## clean surface of Al2O3 in the amorphous phase, In atom (in C2H6In; bonded to 2 C, and to 2 O of the surface) of reacted InMe3 (split into C2H6In (on O) and CH3 (on Al)), coverage = 0.90/nm2
r2SCAN on r2SCAN+rVV10 geometries results
remark: one small patch, and a learned potential made the glass; other products may be lower
Bader charge of In (ground state): 1.38 e
Bader charge of In (with the core hole, counting its charge): 1.79 e
adsorbate's gain of Bader electrons with the core hole (which overstates the charge transfer): 0.19

## aluminum nitride (space group P63mc), (10-10) cleavage through a layer of substitutional Fe on Al sites, hexagonal wurtzite, iron sheet concentration 1.62 atoms per nm² or 1 for every 4 primitive 2D cells, uncharged cell, split between atomic planes spaced 1.79 Å, each surface exposing both Al and N
DFT (r2SCAN) results
rigid separation energy (rigidly separated, far apart): 5.773 J/m²

## bare Al(111), ordered monolayer of the thiol C12H10S (R-SH → RS* + ½ H2, R = biphenyl-4-yl), 3.63 molecules per nm², 1 per cell
optB88-vdW on rev-vdW-DF2 geometries results
remark: not checked against measurements; noisy by about 0.05 eV
work function of the uncoated surface: 4.22 eV

## gas-phase protolysis Si(CH3)3(N(CH3)2) + CH3SH → Si(CH3)2(N(CH3)2)(SCH3) + CH4
ωB97X-D3(BJ) results
activation entropy at 298 K and 1 bar (from separated reactants, singlet path): -188.6 J/(mol K)
zero-point contribution to the activation enthalpy (from separated reactants, singlet path): 3.8 kJ/mol

## TiN(001)/a-HfO2/TiN(001) stack with an interstitial Cl, interface #1, 2.3 Å from the electrode's outermost atomic layer, 8.6×10¹³/cm²
DFT-PBEsol results
remark: one site in one model; the defect moves or rebonds away from this site
number of Bader electrons that the electrode gains from the defect: -0.40
Bader charge of the Cl atom: -0.67 e

## H_i near the m-ZrO2(001)/a-SiO2 interface, distance 1.5 Å into a-SiO2 from interface 1, bonding: 1 O (charge +1), 1 Si (charge -1), EF = VBM of m-ZrO2, referenced to H2 molecules
DFT (r2SCAN) results
remark: one site in one model; includes a wider rearrangement of the stack; not converged with the cell's size; its depth differs with its charge; not checked against measurements
formation energy (charge +1): -3.18 eV

## Ni2Si (space group Pnma), interstitial Br, Br takes a site of Si and pushes that atom out, under 1 bar each of HBr and H2, if no compound forms
RPBE on rescaled r2SCAN geometries results
remark: not checked against measurements; the whole cell distorts with the interstitial, so it may depend much on the cell's size; the small cell strains the interstitial, raising its energy
log10 of the solubility in Br atoms per host atom (100 °C): -107.6
log10 of the solubility in Br atoms per host atom (400 °C): -61.9
log10 of the solubility in Br atoms per host atom (800 °C): -40.6

## pristine Ge(100) in the p(2×2) buckled-dimer reconstruction after an uptake of 4.7 F atoms nm⁻², recoil ejection of GeF from the surface, 6.046 eV center-of-mass recoil of GeF along the outward normal, with its Ge atom 1.64 Å below the highest atom and 3 Ge-Ge bonds to the substrate, cell area 1.28 nm², T = 0 K, one trajectory
r2SCAN molecular dynamics results
largest displacement in the slab (as the GeF comes clear): 1.34 Å